| compound | symmetry | system | theory | remark | result |
|---|---|---|---|---|---|
| bilayer of HfSSe (Se-Hf-S from the bottom) on HfSSe (S-Hf-Se from the bottom) in AbC BcA stacking | - | stacking notation starts at the bottom, capitals mark anions | rev-vdW-DF2 | not checked against measurements | valence band maximum relative to the vacuum above -5.861 eV; conduction band minimum relative to the vacuum above -5.258 eV |
| alpha-quartz SiO2 | P3_221 | Hf_Si-S_O pair, energetically preferred configuration in each charge state | DD-r2SCAN | not checked against measurements | relaxation volume (charge +1, Fermi level at the valence band top) 26.8 Å³; relaxation volume (charge +1, Fermi level at the conduction band bottom) 47.5 Å³ |
| hydroxylated monoclinic ZrO2(-111) with 4.5 bridging OH per nm² | - | ordered monolayer of the aminosilane C8H21NSi (O-H* + R-SiMe2(NMe2) → O-SiMe2R* + HNMe2, R = butyl), molecular coverage 2.25 nm⁻², 1 per periodic cell | rev-vdW-DF2 | this kind of calculation missed its lab check; such changes were mostly too negative; includes a rearrangement of the surface | change in work function on coating (the step in the vacuum level, with no band bending) 0.12 eV |
| reaction Al(CH3CH(CH2)CH3)(Me-amd)* → Al(Me-amd)* + CH3CH(CH2)CH3* on Al-terminated NiAl(100) | - | Me-amd: N,N'-dimethylacetamidinate | harmonic transition-state theory on RPBE//rev-vdW-DF2 | - | log10 of the forward rate constant in s⁻¹ (200 °C) -4.4; log10 of the forward rate constant in s⁻¹ (300 °C) -1.3; log10 of the forward rate constant in s⁻¹ (400 °C) 0.9; log10 of the backward rate constant in s⁻¹ (300 °C, per site at unit coverages) -0.6 |
| beta-Ga2O3 | C2/m | Ca on Ga's site next to a vacancy of Ga, on the Ga site with 4 O neighbours at a mean 1.84 Å and the Ga site with 6 O neighbours at a mean 2.00 Å, net spin 1 μB at charge +1 and 2 μB at charge 0 | DD-r2SCAN | the same atoms are lower as another defect; the spin is unsure; may be a broken-symmetry spin state | mass-weighted displacement ΔQ between the charge states (+1/0) 2.69 amu^½ Å; largest displacement of an atom between the charge states (+1/0) 0.22 Å |
| Si(100)-(2×1), with one H on each dimer atom | - | gain peak (mostly the antisymmetric deformation of CH3 bonded to C) in the infrared difference spectrum (after less before, reacting groups only, field normal to the surface, 20 cm-1 line width) of the step Si-H* + Ir(acac)3 → Si-Ir(acac)2* + Hacac, 1.2 nm² cell | r2SCAN+rVV10 | the product may have lower forms | harmonic wavenumber 1458 cm-1 |
| Al on Ga's site with added H near the interface of amorphous SiO2 on β-Ga2O3(-201) | - | 2.5 Å into β-Ga2O3 from interface 1 | HISS | one site in one model; shallow levels aren't counted; its depth differs with its charge | stable charge with the Fermi level at the VBM of β-Ga2O3 3 e; stable charge with the Fermi level at the CBM of β-Ga2O3 1 e |
| hexagonal La2O3 | P-3m1 | Al on La's site next to interstitial H, charge +1 | DFT-r2SCAN | such values missed their lab check, which had only other elements | initial-state La 3d binding-energy shift from the perfect crystal (mean over 2 atoms 3.2 Å from the defect's centre) 0.29 eV; initial-state La 3d binding-energy shift from the perfect crystal (mean over 2 atoms 3.6 Å from the defect's centre) 0.12 eV; initial-state La 3d binding-energy shift from the perfect crystal (mean over 2 atoms 3.8 Å from the defect's centre) 0.15 eV; initial-state La 3d binding-energy shift from the perfect crystal (one atom 3.9 Å from the defect's centre) 0.26 eV; initial-state La 3d binding-energy shift from the perfect crystal (one atom 4.5 Å from the defect's centre) 0.13 eV; initial-state La 3d binding-energy shift from the perfect crystal (mean over 2 atoms 4.6 Å from the defect's centre) 0.26 eV |
| parallel HfS2-on-ZrS2 bilayer undergoing a sliding-induced stacking transition from AbC AbC to AbC BcA | - | site order bottom to top, uppercase = anion, coherently strained layers | rev-vdW-DF2 | not checked against measurements; this method probably binds layers somewhat too strongly | interlayer binding energy (in AbC AbC stacking) 19.23 meV/Å²; sliding barrier (out of AbC AbC stacking) 30.48 meV per unit cell; sliding barrier per area (out of AbC AbC stacking) 2.660 meV/Å²; sliding barrier (out of AbC BcA stacking) 2.56 meV per unit cell |
| the reaction Ti(N(CH3)2)2Cl2* + SiCl3* → Ti(N(CH3)2)2Cl* + SiCl4* on Si-terminated C49-TiSi2(021) (axes a < c < b) | - | - | harmonic transition-state theory on optB88-vdW//rev-vdW-DF2 | the same calculation in rev-vdW-DF2 missed its lab check on barriers; further bonds break past the saddle | log10 of the forward rate constant in s⁻¹ (200 °C, per site at unit coverages) 1.0; log10 of the forward rate constant in s⁻¹ (300 °C, per site at unit coverages) 3.2; log10 of the forward rate constant in s⁻¹ (400 °C, per site at unit coverages) 4.7; log10 of the backward rate constant in s⁻¹ (300 °C, per site at unit coverages) 10.0 |
| CH3CH2OH on CO/Ru(0001) at a precoverage of 9.8 CO/nm² | - | 1.02 nm² surface supercell | rev-vdW-DF2 | this method missed its lab check on clean surfaces | adsorption energy (negative if bound) -1.10 eV; change in adsorption energy from the clean surface (positive if weaker) -0.26 eV |
| am-InGaZnO4 with a surface OH concentration of 6.9 per nm² | - | surface Ga atom (bonded to 3 O, and to N of the adsorbate; 1.3 Å below the adsorbate-free surface's top heavy atom) beside the adsorbed product of the step O-Sn(iPr)(NMe2)2* + H2O → O-Sn(iPr)(NMe2)(OH)* + HNMe2 (earlier: Sn(iPr)(NMe2)3 binds at O-H and loses NMe2 as HNMe2), adsorbed at a surface density of 0.86 × 10¹⁴ per cm² | PBEsol ΔSCF on r2SCAN+rVV10 geometries | its lab check passed, but had no case like this; one small patch, and a learned potential made the glass; the surface is metastable, as it has a lower form; the product may have lower forms | core-level Ga 2p3/2 binding-energy shift (relative to the substrate's own line) 0.42 eV |